Formula	Space group	Theory	Result
iron dititanate	Cmcm	Boltzmann equation in the hybrid HSE06	coherence (tunnelling) conductivity normalised to total κL at 300 K (HSE06 + BTE) 9.70 %; mean fractional phonon linewidth ⟨Γ/ω⟩ at T = 300 K from HSE06 3.5 %
(331)-oriented Ca3Bi4 surface	Fdd2	r2SCAN	specific surface energy 0.5 J/m²